Calculated properties

According to SevenNet-0 (machine-learned potential), MgPb2SeTe2 (space group Immm) has a shear modulus (Hill average) of 22.39 GPa, a Young's modulus (Hill average) of 56.77 GPa, a Poisson's ratio (Hill average) of 0.268, a longitudinal speed of sound in a polycrystal of 3.190 km/s, a transverse speed of sound in a polycrystal of 1.797 km/s and an elastic Debye temperature of 189.8 K. According to MACE-MPA-0 (machine-learned potential), ordered Y2S0.5Te2.5 (space group C2/m) has a shear modulus (Hill average) of 17.37 GPa, a Young's modulus (Hill average) of 43.55 GPa, a Poisson's ratio (Hill average) of 0.253, a longitudinal speed of sound in a polycrystal of 3.218 km/s, a transverse speed of sound in a polycrystal of 1.849 km/s and an elastic Debye temperature of 189.6 K. At the EAM (force field) level, Fe4Pd4Ni (space group I4/mmm) shows a shear modulus (Hill average) of 50.22 GPa, a Young's modulus (Hill average) of 137.1 GPa, an elastic constant C11 of 256.7 GPa, an elastic constant C12 of 100.8 GPa, an elastic constant C13 of 152.5 GPa and an elastic constant C33 of 199.7 GPa. According to PET-OMAD-S (machine-learned potential), Ge7SSe5Te (space group R3m) has a shear modulus (Hill average) of 25.34 GPa, a Young's modulus (Hill average) of 63.51 GPa, an elastic constant C11 of 97.37 GPa, an elastic constant C12 of 28.13 GPa, an elastic constant C13 of 31.73 GPa and an elastic constant C33 of 41.36 GPa. At the PET-OMat-S (machine-learned potential) level, TiTa4Fe5 (space group P4/mmm) shows a shear modulus (Hill average) of 64.18 GPa, a Young's modulus (Hill average) of 173.8 GPa, an elastic constant C11 of 282.4 GPa, an elastic constant C12 of 152.4 GPa, an elastic constant C13 of 155.4 GPa and an elastic constant C33 of 294.5 GPa. At the r2SCAN level, In2GaAl2As5 (space group I-4m2) (on the lattice of In2GaAl2Sb5) shows a shear modulus (Hill average) of 25.97 GPa, a Young's modulus (Hill average) of 51.77 GPa, an elastic constant C11 of 53.19 GPa, an elastic constant C12 of -3.80 GPa, an elastic constant C13 of 1.89 GPa and an elastic constant C33 of 47.91 GPa. According to MACE-MPA-0 (machine-learned potential), BaLa2SnO6 (space group R-3) has a shear modulus (Hill average) of 42.74 GPa, a Young's modulus (Hill average) of 111.0 GPa, an elastic constant C11 of 186.7 GPa, an elastic constant C12 of 85.28 GPa, an elastic constant C13 of 39.13 GPa and an elastic constant C33 of 144.7 GPa. At the PET-OMat-S (machine-learned potential) level, UCd2P2O10 (space group C2/m) shows a shear modulus (Hill average) of 34.60 GPa, a Young's modulus (Hill average) of 89.57 GPa, a Poisson's ratio (Hill average) of 0.294, a longitudinal speed of sound in a polycrystal of 4.831 km/s, a transverse speed of sound in a polycrystal of 2.609 km/s and an elastic Debye temperature of 352.2 K. According to MACE-MPA-0 (machine-learned potential), TaFe4Hg (space group F-43m) (on the lattice of TaFe4Zn) has a shear modulus (Hill average) of 100.7 GPa, a Young's modulus (Hill average) of 270.3 GPa, an elastic constant C11 of 404.2 GPa, an elastic constant C12 of 226.9 GPa, an elastic constant C44 of 109.6 GPa and a Poisson's ratio (Hill average) of 0.343. At the MACE-MPA-0 (machine-learned potential) level, Ta4AlSn (space group I422) shows a shear modulus (Hill average) of 68.48 GPa, a Young's modulus (Hill average) of 187.0 GPa, an elastic constant C11 of 311.7 GPa, an elastic constant C12 of 211.3 GPa, an elastic constant C13 of 177.0 GPa and an elastic constant C33 of 334.9 GPa. According to PET-OMat-S (machine-learned potential), Sc3As2Te (space group P63/mmc) has a shear modulus (Hill average) of 47.66 GPa, a Young's modulus (Hill average) of 118.0 GPa, an elastic constant C11 of 131.1 GPa, an elastic constant C12 of 43.31 GPa, an elastic constant C13 of 51.76 GPa and an elastic constant C33 of 120.9 GPa. According to PET-OMat-S (machine-learned potential), Cs2InCrCl6 (space group Fm-3m) (remark: not the ground state) has a shear modulus (Hill average) of 8.65 GPa, a Young's modulus (Hill average) of 22.59 GPa, an elastic constant C11 of 38.50 GPa, an elastic constant C12 of 9.69 GPa, an elastic constant C44 of 6.07 GPa and a Poisson's ratio (Hill average) of 0.305.